Simulation summary

N_O near the a-Al2O3/a-InGa3Zn2O8 interface, 2.5 Å into the amorphous InGa3Zn2O8 from interface 1, at a site bonded to 2 Ga + 2 Zn by DFT-HSE06 (remark: one site in one model; a metastable level; the glass itself may hold the carrier; includes a wider rearrangement of the stack; not converged with the cell's size; an unsure charge correction; this method missed its lab check; includes rebonding) => vertical defect level above the valence band edge of amorphous InGa3Zn2O8, charge state +2 to +3 0.33 eV, E_relax after vertical transition (+2 → +3) 1.65 eV, mass-weighted displacement ΔQ between charge states +3 and +2 14.5 amu^½ Å
N_O near the a-HfO2/a-InGa3Zn2O8 interface, 5.5 Å into the amorphous HfO2 from interface 1, at a site bonded to 4 Hf by DFT-HSE06 (remark: one site in one model; includes a wider rearrangement of the stack; not converged with the cell's size; this method missed its lab check) => vertical defect level above the valence band edge of amorphous InGa3Zn2O8, charge state +5 to +4 3.59 eV, E_relax after vertical transition (+5 → +4) 1.54 eV, vertical defect level above the valence band edge of amorphous InGa3Zn2O8, charge state +4 to +5 0.65 eV, E_relax after vertical transition (+4 → +5) 1.39 eV, mass-weighted displacement ΔQ between charge states +5 and +4 4.7 amu^½ Å